First-principles data

1. TaMn2 (P63/mmc): revPBE+D3 site-resolved spin magnetic moment of Ta 0.02 Bohr magnetons, site-resolved spin magnetic moment of Mn 0.91 Bohr magnetons
2. C14 Laves phase TaFe2: revTPSS site-resolved spin magnetic moment of Ta 0.11 Bohr magnetons, site-resolved spin magnetic moment of Fe 1.57 Bohr magnetons